Q: What does r2SCAN give for VMo3N4 in P2/m?
A: The average of the 6 shortest interatomic distances from the V site is 2.103 angstrom.

Q: What does PBEsol give for VTaO5 in Pm, monoclinic?
A: The average of the 6 shortest interatomic distances from the V site is 1.904 angstrom.

Task: estimate the PBEsol result for V3Ta2CN4 in Cm, monoclinic.
Answer: average of the 6 shortest interatomic distances from the V site 2.109 angstrom

Task: estimate the PBE result for VNaP2S7 in C2, monoclinic.
Answer: average of the 6 shortest interatomic distances from the V site 2.455 angstrom

Q: What does PBE give for V3HfO8 in P2/m, monoclinic?
A: The average of the 6 shortest interatomic distances from the V site is 1.957 angstrom.